Relaxed structures from a DFT study of interstitial H near the interface of SiO2 on 4H-SiC(1-100)

They can include metastable forms and reference structures, such as a clean host or a free molecule. Learned potentials proposed many of the starting structures, and made any amorphous part.

A periodic cell (C80H5O69Si112, charge -1), relaxed in r2SCAN:
266
Lattice="12.3112 0 0 0 10.0772 0 -0.1149 0.7693 25.09" pbc="T T T"
H 7.538 3.335 -0.001
Si 7.588 4.968 0.146
Si 4.523 5.283 0.2
C 7.772 6.987 0.211
C 1.506 7.173 0.244
C 4.613 7.183 0.157
H 3.053 10.024 0.174
Si 1.484 5.28 0.326
Si 10.758 5.132 0.371
C 10.761 7.02 0.372
Si 6.214 2.752 1.022
Si 3.068 2.771 1.13
C 6.008 4.634 1.112
Si 6.195 7.73 1.051
Si 3.076 7.762 1.129
Si 0.001 2.636 1.167
Si 9.2 2.698 1.213
C 0.003 4.524 1.186
C 9.199 4.542 1.172
C 3.029 4.668 1.194
Si 9.212 7.716 1.192
Si 12.294 7.751 1.183
C 3.066 9.629 1.2
C 6.191 9.623 1.156
C 9.212 9.621 1.185
C 12.257 9.627 1.201
Si 1.522 0.19 2.042
Si 4.627 0.217 2.007
C 1.553 2.08 2.036
C 4.61 2.11 1.982
Si 7.683 0.177 2.081
Si 10.739 0.175 2.096
C 7.666 2.062 2.07
C 10.766 2.067 2.085
Si 6.104 5.226 2.882
Si 9.197 5.206 2.921
C -0.011 7.094 2.947
C 3.07 7.136 2.922
C 6.162 7.12 2.874
Si 3.058 5.245 2.952
Si 12.294 5.191 2.955
C 9.223 7.101 2.962
Si 1.532 2.701 3.816
Si 4.598 2.706 3.769
Si 7.666 2.698 3.813
Si 10.758 2.696 3.834
C 4.59 4.598 3.825
C 7.652 4.588 3.804
C 10.745 4.584 3.836
Si 1.528 7.742 3.822
Si 7.679 7.733 3.812
Si 10.759 7.725 3.837
Si 4.621 7.755 3.782
C 1.518 9.63 3.826
C 4.612 9.642 3.802
C 7.685 9.618 3.849
C 1.523 4.592 3.852
C 10.753 9.613 3.86
Si -0.015 0.181 4.72
Si 3.068 0.185 4.692
Si 6.141 0.186 4.701
Si 9.217 0.179 4.73
C -0.011 2.077 4.719
C 3.066 2.079 4.698
C 6.129 2.078 4.692
C 9.216 2.076 4.723
Si 1.517 5.222 5.619
Si 4.596 5.223 5.586
Si 7.669 5.22 5.58
Si 10.75 5.219 5.602
C 1.524 7.117 5.613
C 4.608 7.122 5.579
C 7.68 7.113 5.597
C 10.759 7.111 5.618
Si -0.021 2.703 6.485
Si 3.058 2.703 6.466
Si 6.136 2.702 6.453
Si 9.22 2.703 6.489
C -0.03 4.593 6.51
C 3.062 4.593 6.506
C 6.131 4.59 6.472
C 9.214 4.592 6.49
Si -0.019 7.739 6.503
Si 3.071 7.741 6.481
Si 6.145 7.742 6.472
Si 9.218 7.739 6.49
C -0.018 9.627 6.503
C 3.06 9.63 6.481
C 6.144 9.63 6.483
C 9.224 9.628 6.508
C 4.601 2.076 7.332
C 1.511 2.078 7.364
C 7.675 2.078 7.359
C 10.762 2.086 7.403
Si 1.52 10.261 7.373
Si 4.602 10.258 7.352
Si 7.682 10.261 7.37
Si 10.761 10.264 7.394
Si 6.133 5.223 8.234
Si -0.039 5.224 8.286
Si 3.063 5.221 8.285
Si 9.217 5.226 8.264
C -0.027 7.117 8.296
C 3.071 7.116 8.276
C 6.154 7.115 8.25
C 9.221 7.12 8.275
Si 1.499 2.697 9.129
Si 4.604 2.704 9.081
Si 7.673 2.706 9.123
C 7.665 4.594 9.106
Si 4.632 7.731 9.144
C 4.607 9.615 9.126
C 7.69 9.633 9.15
Si 10.761 2.712 9.187
C 1.499 4.587 9.16
C 4.618 4.593 9.175
C 10.736 4.604 9.219
Si 1.524 7.742 9.156
Si 7.685 7.747 9.153
Si 10.74 7.747 9.186
C 1.512 9.629 9.16
C 10.765 9.636 9.18
C 3.064 2.047 9.921
C 6.119 2.07 9.967
C 9.205 2.079 10.029
Si 3.071 10.227 10.009
Si 6.138 10.263 9.997
Si 9.225 10.273 10.048
C -0.005 2.097 10.114
Si -0.014 10.27 10.083
Si 1.493 5.235 10.922
Si 7.656 5.235 10.85
C 1.527 7.126 10.94
C 4.673 7.113 10.936
C 7.689 7.133 10.945
Si 4.657 5.22 10.984
Si 10.726 5.258 11.023
C 10.721 7.15 11.002
Si 3.046 2.7 11.615
Si 6.077 2.677 11.717
Si 9.218 2.687 11.798
C 3.043 4.588 11.753
C 9.129 4.563 11.784
Si 3.119 7.697 11.78
Si -0.021 7.763 11.815
Si 6.182 7.801 11.836
C 3.083 9.569 11.798
C 6.146 9.675 11.769
C 9.229 9.694 11.843
Si -0.006 2.755 11.929
C -0.037 4.65 11.935
C 6.215 4.55 11.867
Si 9.184 7.817 11.881
C -0.012 9.627 11.884
C 4.524 2.09 12.599
C 7.612 2.118 12.639
C 1.62 2.05 12.651
C 10.743 2.088 12.721
Si 1.574 10.223 12.683
Si 4.599 10.276 12.657
Si 7.657 10.329 12.677
Si 10.769 10.293 12.791
O 8.705 4.944 13.159
O 3.29 6.927 13.238
O 12.249 7.106 13.321
Si 7.16 4.449 13.531
Si 2.997 5.335 13.456
O 6.389 7.496 13.469
O 8.981 7.564 13.517
Si 0.089 5.506 13.619
H 10.675 2.478 13.746
O 7.316 2.835 13.895
O 2.13 2.518 13.956
Si 3.773 2.775 14.131
H 4.631 9.821 14.063
O 1.57 5.247 14.203
O 1.717 9.719 14.216
O 7.617 9.723 14.195
O 4.011 4.403 14.333
Si 7.661 8.093 14.342
O 10.827 9.831 14.366
O 11.387 5.087 14.805
O 6.653 5.123 14.876
O 4.206 2.085 15.501
O 2.795 7.755 15.734
Si 1.757 9.008 15.66
O 7.651 7.819 15.937
Si 11.189 9.42 15.895
O 0.236 8.525 15.967
Si 11.327 4.694 16.373
Si 6.107 5.176 16.394
O 11.007 3.108 16.471
O 5.072 6.426 16.458
O 9.954 8.687 16.603
O 2.276 10.12 16.733
O 11.519 0.629 16.798
Si 3.98 7.541 16.834
Si 4.19 2.853 16.927
O 5.479 3.8 16.972
O 2.946 3.874 17.092
O 0.441 4.943 17.144
O 10.113 5.477 17.074
O 4.612 9.042 17.105
Si 8.505 8.368 17.245
O 7.411 5.291 17.291
Si 11.692 2.044 17.482
O 0.932 2.437 17.716
Si 3.569 10.166 17.723
Si 1.526 3.941 17.846
O 4.157 1.587 17.946
Si 8.8 5.555 18.023
O 7.777 9.661 17.954
O 3.226 7.114 18.207
O 8.683 7.165 18.349
O 11.029 2.143 18.942
O 8.917 4.381 19.149
O 3.131 9.608 19.18
O 1.805 4.343 19.381
Si 3.303 8.03 19.55
Si 8.009 10.232 19.496
O 9.578 9.806 19.629
O 7.889 1.817 19.763
O 4.798 7.82 20.104
Si 8.554 3.275 20.32
O 11.678 8.166 20.353
Si 11.27 2.166 20.549
O 2.063 7.603 20.462
O 6.979 9.369 20.455
Si 10.653 9.378 20.762
Si 1.201 4.346 20.886
O 0.197 3.084 21.017
Si 6.102 8.085 21.024
O 11.521 0.647 21.058
O 9.894 2.805 21.107
O 0.372 5.738 21.06
O 6.967 6.713 21.078
Si 0.592 7.347 21.08
O 7.757 4.21 21.408
O 2.433 4.154 21.948
O 9.655 8.972 21.951
Si 7.751 5.704 22.103
O 9.216 6.427 22.336
O 5.489 8.26 22.502
O 0.615 7.902 22.579
Si 9.362 7.881 23.084
O 2.951 8.919 23.099
Si 2.74 4.508 23.506
O 7.133 5.667 23.587
Si 4.493 8.869 23.605
Si 1.425 8.776 23.654
O 0.805 10.297 23.693
O 5.008 10.42 23.7
O 4.082 5.422 23.772
O 10.526 0.809 23.887
O 7.669 0.924 23.872
O 1.448 5.418 23.909
O 8.014 8.261 23.931
O 10.663 8.087 24.037
H 10.697 5.476 24.05
Si 12.005 1.019 24.572
Si 6.172 1.077 24.55
Si 9.107 1.172 24.611
O 2.849 3.255 24.569
O 5.82 2.649 24.713
O -0.075 2.638 24.773
O 9.22 2.782 24.823

A periodic cell (C80H5O69Si112, charge -1), relaxed in r2SCAN:
266
Lattice="12.3112 0 0 0 10.0772 0 -0.1149 0.7693 25.09" pbc="T T T"
Si 7.734 5.212 0.095
Si 4.565 5.281 0.163
C 7.751 7.12 0.197
C 1.512 7.191 0.247
C 4.619 7.199 0.155
H 3.053 10.037 0.176
Si 10.721 5.17 0.276
Si 1.487 5.299 0.323
C 10.784 7.064 0.37
C 6.13 4.598 1.016
Si 6.124 2.72 1.123
Si 3.048 2.796 1.13
Si 3.076 7.77 1.128
Si 6.179 7.781 1.053
Si 0 2.679 1.158
Si 9.208 2.706 1.238
C 9.183 4.529 1.159
C 12.303 4.56 1.176
C 3.059 4.687 1.182
Si 9.232 7.763 1.188
Si 12.302 7.77 1.187
C 3.063 9.641 1.202
C 12.257 9.65 1.196
C 6.181 9.667 1.158
C 9.212 9.665 1.177
Si 1.516 0.209 2.038
Si 4.615 0.22 2.016
C 1.546 2.101 2.036
C 4.576 2.118 2.005
Si 7.682 0.198 2.081
Si 10.742 0.195 2.091
C 7.649 2.091 2.069
C 10.768 2.085 2.079
Si 6.14 5.225 2.843
Si 9.205 5.213 2.908
Si 12.296 5.21 2.937
Si 3.066 5.258 2.942
C 3.072 7.147 2.922
C 6.163 7.127 2.857
C -0.005 7.113 2.952
C 9.225 7.113 2.952
Si 1.531 2.718 3.814
Si 4.592 2.721 3.792
Si 7.668 2.715 3.821
Si 10.761 2.713 3.832
C 1.53 4.607 3.844
C 4.611 4.611 3.799
C 7.662 4.602 3.801
C 10.749 4.599 3.826
Si 7.682 7.74 3.804
Si 10.762 7.737 3.832
Si 1.53 7.755 3.823
Si 4.622 7.76 3.779
C 1.518 9.645 3.824
C 4.612 9.65 3.804
C 7.685 9.63 3.845
C 10.752 9.628 3.855
Si -0.015 0.192 4.718
Si 3.065 0.193 4.694
Si 6.142 0.194 4.702
Si 9.219 0.188 4.728
C -0.011 2.089 4.715
C 3.063 2.09 4.701
C 6.13 2.088 4.694
C 9.216 2.086 4.719
Si 1.521 5.233 5.612
Si 4.607 5.234 5.574
Si 7.673 5.231 5.578
Si 10.752 5.231 5.595
C 1.526 7.128 5.612
C 4.612 7.131 5.575
C 7.681 7.124 5.591
C 10.76 7.122 5.614
Si -0.021 2.713 6.483
Si 3.057 2.711 6.469
Si 6.138 2.71 6.457
Si 9.221 2.711 6.488
C -0.028 4.602 6.503
C 3.068 4.602 6.495
C 6.134 4.597 6.467
C 9.217 4.6 6.485
Si -0.018 7.747 6.501
Si 3.072 7.747 6.481
Si 6.147 7.75 6.47
Si 9.22 7.748 6.487
C -0.018 9.636 6.5
C 3.061 9.637 6.481
C 6.145 9.638 6.481
C 9.225 9.637 6.505
C 4.602 2.083 7.331
C 1.511 2.084 7.362
C 7.676 2.084 7.358
C 10.762 2.093 7.4
Si 1.519 10.267 7.373
Si 4.602 10.264 7.352
Si 7.683 10.268 7.37
Si 10.762 10.27 7.393
Si 6.133 5.228 8.232
C 6.155 7.12 8.246
Si -0.038 5.229 8.282
Si 3.066 5.226 8.28
Si 9.218 5.231 8.262
C -0.027 7.122 8.293
C 3.072 7.121 8.274
C 9.221 7.125 8.27
Si 1.498 2.7 9.129
Si 4.604 2.707 9.082
Si 7.674 2.71 9.124
C 7.666 4.598 9.103
Si 4.632 7.734 9.143
C 4.607 9.619 9.124
C 7.69 9.636 9.148
Si 10.761 2.715 9.187
C 1.501 4.59 9.155
C 4.619 4.596 9.171
C 10.737 4.607 9.216
Si 1.523 7.745 9.156
Si 7.685 7.75 9.152
Si 10.74 7.75 9.184
C 1.512 9.632 9.158
C 10.765 9.64 9.178
C 3.064 2.049 9.919
C 6.119 2.072 9.966
C 9.206 2.082 10.028
Si 3.071 10.229 10.008
Si 6.138 10.265 9.997
Si 9.225 10.275 10.049
C -0.005 2.098 10.112
Si -0.015 10.27 10.084
Si 7.655 5.235 10.849
Si 1.492 5.235 10.921
C 1.526 7.126 10.94
C 4.673 7.114 10.933
C 7.689 7.134 10.94
Si 4.656 5.22 10.983
Si 10.725 5.257 11.022
C 10.719 7.15 10.997
Si 3.045 2.699 11.617
Si 6.075 2.675 11.719
Si 9.217 2.685 11.801
C 3.042 4.587 11.751
C 9.127 4.562 11.785
Si 3.119 7.697 11.778
Si -0.024 7.759 11.817
Si 6.182 7.8 11.834
C 3.083 9.568 11.795
C 6.146 9.675 11.768
C 9.227 9.693 11.841
Si -0.008 2.752 11.928
C 6.214 4.549 11.864
C -0.038 4.646 11.933
Si 9.183 7.816 11.877
C -0.014 9.623 11.883
C 1.618 2.047 12.649
C 4.522 2.089 12.601
C 7.611 2.114 12.639
C 10.742 2.084 12.723
Si 1.573 10.219 12.683
Si 4.598 10.275 12.657
Si 7.656 10.325 12.68
Si 10.768 10.287 12.795
O 8.7 4.942 13.159
O 3.291 6.924 13.234
O 12.235 7.094 13.32
Si 7.155 4.446 13.531
Si 2.995 5.333 13.457
O 6.39 7.489 13.464
O 8.982 7.558 13.511
Si 0.083 5.496 13.623
H 10.677 2.474 13.748
O 7.313 2.833 13.893
O 2.123 2.516 13.954
Si 3.766 2.77 14.136
H 4.631 9.816 14.062
O 1.568 5.248 14.2
O 1.72 9.707 14.211
O 7.617 9.712 14.195
O 4.004 4.398 14.336
Si 7.663 8.081 14.342
O 10.821 9.812 14.365
O 11.39 5.051 14.808
O 6.634 5.115 14.872
O 4.188 2.072 15.504
O 2.8 7.739 15.726
Si 1.758 8.989 15.654
O 7.655 7.791 15.931
O 0.238 8.496 15.949
Si 11.187 9.386 15.893
Si 11.325 4.654 16.379
Si 6.098 5.152 16.395
O 11.004 3.069 16.488
O 5.067 6.405 16.471
O 9.96 8.642 16.6
O 2.272 10.1 16.727
O 11.521 0.593 16.793
Si 3.971 7.518 16.841
Si 4.179 2.829 16.938
O 5.469 3.776 16.969
O 2.938 3.849 17.119
O 0.437 4.909 17.147
O 10.108 5.435 17.076
O 4.603 9.017 17.122
Si 8.512 8.321 17.249
O 7.411 5.252 17.278
Si 11.687 1.999 17.498
O 0.925 2.402 17.727
Si 3.554 10.139 17.732
Si 1.513 3.908 17.863
O 4.15 1.558 17.951
Si 8.794 5.502 18.025
O 7.785 9.609 17.958
O 3.199 7.089 18.202
O 8.678 7.112 18.349
O 11.028 2.065 18.959
O 8.896 4.311 19.135
O 3.095 9.579 19.181
O 1.769 4.309 19.402
Si 7.992 10.154 19.514
Si 3.257 7.998 19.552
O 9.548 9.73 19.69
O 7.861 1.741 19.762
O 4.736 7.786 20.134
Si 8.525 3.201 20.306
O 2.014 7.559 20.449
O 11.639 8.109 20.396
O 6.952 9.27 20.443
Si 11.245 2.092 20.572
Si 1.166 4.297 20.908
Si 10.596 9.297 20.852
O 0.171 3.025 21.036
Si 6.05 8.024 21.047
O 9.866 2.75 21.102
O 0.348 5.69 21.106
Si 0.559 7.303 21.104
O 11.474 10.659 21.107
O 6.789 6.588 21.162
O 7.698 4.121 21.379
O 2.413 4.113 21.96
O 9.628 8.868 22.037
Si 7.735 5.614 22.08
O 9.151 6.413 22.114
O 5.462 8.312 22.515
O 0.633 7.875 22.597
O 2.939 8.973 23.117
Si 9.338 7.717 23.186
Si 2.745 4.507 23.499
O 7.253 5.461 23.643
Si 4.48 8.927 23.614
O 4.096 5.42 23.744
Si 1.409 8.793 23.655
O 0.783 10.312 23.687
O 4.988 10.489 23.728
O 7.658 0.951 23.848
O 10.513 0.909 23.884
O 1.466 5.424 23.913
O 7.946 8.362 23.922
H 10.864 5.37 24.025
O 10.686 8.215 24.064
H 9.193 6.546 24.289
Si 6.185 1.127 24.549
Si 11.997 1.049 24.565
Si 9.085 1.218 24.594
O 2.871 3.262 24.575
O 5.954 2.734 24.745
O -0.064 2.667 24.774
O 9.098 2.84 24.826

A periodic cell (C80H5O69Si112, net moment 1 μB), relaxed in r2SCAN:
266
Lattice="12.3112 0 0 0 10.0772 0 -0.1149 0.7693 25.09" pbc="T T T"
Si 7.599 5.209 0.206
Si 4.504 5.287 0.194
C 1.444 7.192 0.217
C 4.572 7.197 0.175
H 3.006 10.043 0.182
Si 1.446 5.301 0.304
C 10.688 7.045 0.347
Si 10.706 5.153 0.355
C 7.624 7.039 0.496
Si 6.068 2.699 1.149
Si 2.994 2.797 1.122
C 6.046 4.577 1.055
C 9.121 4.557 1.147
Si 3.011 7.772 1.126
Si 9.147 2.716 1.241
Si 12.26 2.664 1.161
C 12.267 4.551 1.173
C 2.999 4.689 1.189
Si 6.08 7.777 1.152
Si 9.161 7.773 1.182
Si 12.235 7.767 1.174
C 3.008 9.641 1.205
C 12.198 9.647 1.196
C 6.126 9.662 1.2
C 9.162 9.671 1.203
Si 1.463 0.206 2.047
Si 4.549 0.218 2.045
C 1.494 2.099 2.032
C 4.516 2.114 2.01
Si 7.631 0.203 2.116
Si 10.695 0.2 2.112
C 7.601 2.099 2.085
C 10.709 2.095 2.079
Si 6.073 5.229 2.891
Si 9.149 5.232 2.926
C 6.074 7.129 2.933
C 12.248 7.116 2.941
C 3.011 7.152 2.924
Si 12.249 5.215 2.951
Si 3.008 5.263 2.954
C 9.179 7.13 2.958
Si 1.479 2.721 3.822
Si 4.535 2.723 3.808
Si 7.618 2.723 3.843
Si 10.709 2.72 3.844
C 1.476 4.61 3.848
C 4.547 4.611 3.816
C 7.612 4.611 3.814
C 10.696 4.606 3.826
Si 7.627 7.747 3.831
Si 10.715 7.747 3.845
Si 1.473 7.76 3.829
Si 4.545 7.766 3.824
C 1.464 9.649 3.83
C 4.553 9.656 3.826
C 7.635 9.636 3.866
C 10.705 9.636 3.867
Si 3.008 0.2 4.714
Si 6.088 0.2 4.724
Si 9.172 0.196 4.749
Si 12.248 0.2 4.735
C 3.007 2.095 4.71
C 6.077 2.095 4.702
C 9.168 2.094 4.729
C 12.249 2.097 4.719
Si 1.472 5.24 5.625
Si 4.553 5.24 5.596
Si 7.627 5.24 5.598
Si 10.706 5.24 5.606
C 1.477 7.135 5.616
C 4.553 7.137 5.603
C 7.637 7.132 5.608
C 10.716 7.13 5.62
Si 3.008 2.719 6.483
Si 6.091 2.718 6.471
Si 9.178 2.72 6.504
Si 12.244 2.722 6.495
C 3.018 4.609 6.506
C 6.087 4.606 6.476
C 9.174 4.609 6.493
C 12.237 4.61 6.508
Si 3.019 7.756 6.503
Si 6.1 7.758 6.489
Si 9.178 7.757 6.505
Si 12.248 7.757 6.514
C 3.011 9.645 6.495
C 6.098 9.646 6.496
C 9.182 9.646 6.519
C 12.249 9.645 6.511
C 4.555 2.091 7.34
C 1.463 2.094 7.371
C 7.632 2.094 7.365
C 10.719 2.102 7.409
Si 1.473 10.277 7.391
Si 4.556 10.273 7.369
Si 7.64 10.277 7.386
Si 10.72 10.281 7.411
Si 6.094 5.238 8.246
Si 3.024 5.237 8.295
Si 9.181 5.242 8.275
Si 12.234 5.24 8.293
C 3.03 7.131 8.288
C 6.116 7.13 8.26
C 9.184 7.135 8.283
C 12.246 7.133 8.301
Si 1.458 2.713 9.142
Si 4.564 2.718 9.093
Si 7.636 2.72 9.134
C 7.628 4.608 9.109
C 4.568 9.629 9.137
Si 10.725 2.728 9.2
C 1.461 4.602 9.163
C 4.58 4.607 9.18
C 10.701 4.619 9.223
Si 4.594 7.745 9.158
Si 1.485 7.758 9.169
Si 7.649 7.761 9.167
Si 10.705 7.763 9.199
C 1.473 9.644 9.171
C 7.654 9.646 9.161
C 10.731 9.652 9.192
C 3.023 2.061 9.926
C 6.083 2.083 9.97
C 9.169 2.091 10.034
Si 3.033 10.241 10.024
Si 6.103 10.276 10.011
C -0.042 2.114 10.127
Si 9.191 10.286 10.065
Si 12.262 10.287 10.103
Si 7.626 5.248 10.856
Si 1.461 5.25 10.931
C 1.496 7.141 10.946
C 4.642 7.126 10.946
Si 4.626 5.233 10.994
Si 10.698 5.272 11.03
C 7.66 7.146 10.954
C 10.691 7.165 11.009
Si 3.012 2.713 11.624
Si 6.047 2.688 11.723
Si 9.188 2.697 11.806
C 3.011 4.601 11.757
C 9.103 4.573 11.781
Si 3.088 7.711 11.79
Si -0.049 7.783 11.823
C 3.052 9.582 11.808
C 6.117 9.686 11.779
Si -0.036 2.77 11.948
C 6.188 4.562 11.87
C 12.245 4.667 11.943
Si 6.153 7.813 11.851
Si 9.156 7.829 11.893
C -0.039 9.644 11.902
C 9.201 9.707 11.859
C 4.495 2.101 12.592
C 7.582 2.126 12.643
C 1.593 2.063 12.671
C 10.711 2.103 12.734
Si 1.552 10.235 12.711
Si 4.571 10.288 12.665
Si 7.627 10.338 12.693
Si 10.744 10.308 12.815
O 8.686 4.954 13.154
O 3.258 6.939 13.246
O 12.233 7.13 13.327
Si 7.144 4.459 13.531
Si 2.973 5.346 13.465
O 6.366 7.506 13.482
O 8.959 7.572 13.527
Si 0.068 5.532 13.624
H 10.638 2.496 13.758
O 7.289 2.846 13.896
O 2.115 2.535 13.97
Si 3.762 2.786 14.128
H 4.605 9.835 14.07
O 1.546 5.255 14.209
O 1.726 9.729 14.242
O 7.591 9.728 14.21
O 4.001 4.415 14.326
Si 7.642 8.098 14.359
O 10.822 9.854 14.393
O 11.359 5.144 14.809
O 6.67 5.14 14.879
O 4.239 2.078 15.474
Si 1.771 9.005 15.685
O 2.798 7.742 15.767
Si 11.195 9.411 15.913
O 7.652 7.815 15.954
O 0.246 8.528 15.975
O 11.084 3.077 16.352
Si 11.347 4.678 16.355
Si 6.131 5.176 16.397
O 5.105 6.431 16.439
O 9.976 8.634 16.6
Si 4.025 7.549 16.825
O 2.291 10.1 16.777
O 11.498 0.599 16.863
Si 4.219 2.85 16.897
O 5.503 3.799 16.963
O 2.967 3.866 17.009
O 0.46 4.926 17.128
O 10.132 5.391 17.122
O 4.652 9.059 17.054
O 7.434 5.272 17.3
Si 8.533 8.324 17.257
Si 11.725 2.057 17.432
O 0.971 2.418 17.685
Si 3.62 10.167 17.719
Si 1.568 3.926 17.794
O 4.184 1.598 17.927
O 7.843 9.612 18.01
Si 8.814 5.51 18.051
O 3.354 7.125 18.243
O 8.719 7.124 18.367
O 11.044 2.309 18.873
O 8.897 4.361 19.207
O 3.283 9.606 19.204
O 1.917 4.33 19.317
O 9.78 9.826 19.546
Si 8.178 10.18 19.525
Si 3.548 8.041 19.57
O 7.993 1.75 19.813
O 5.078 7.863 20.031
O 12.181 8.329 19.992
Si 8.622 3.219 20.359
Si 11.37 2.255 20.463
Si 11.048 9.416 20.474
O 2.43 7.576 20.619
O 7.251 9.291 20.57
Si 1.298 4.417 20.807
O 11.781 0.735 20.85
O 0.528 5.845 20.925
O 0.239 3.216 20.971
Si 0.858 7.432 20.957
O 9.986 2.767 21.12
Si 6.273 8.057 21.104
O 6.997 6.607 21.238
O 7.834 4.108 21.502
O 10.326 8.74 21.706
O 2.486 4.2 21.919
Si 7.883 5.606 22.167
O 9.37 6.314 22.256
O 0.652 7.969 22.463
O 5.475 8.312 22.499
Si 9.629 7.837 22.786
O 8.132 8.373 23.102
O 2.931 8.995 23.146
H 7.948 9.315 23.256
Si 2.738 4.535 23.482
Si 1.384 8.809 23.62
Si 4.476 8.901 23.611
O 7.391 5.52 23.722
O 0.734 10.319 23.68
O 4.984 10.465 23.732
O 4.083 5.443 23.766
O 7.636 0.827 23.893
O 10.454 0.865 23.89
O 1.437 5.434 23.89
H 10.647 5.479 24.044
O 10.644 8.117 24.025
Si 11.951 1.044 24.567
Si 6.14 1.098 24.596
Si 9.058 1.221 24.641
O 2.838 3.283 24.56
O 5.962 2.71 24.76
O 12.172 2.664 24.77
O 9.024 2.837 24.824
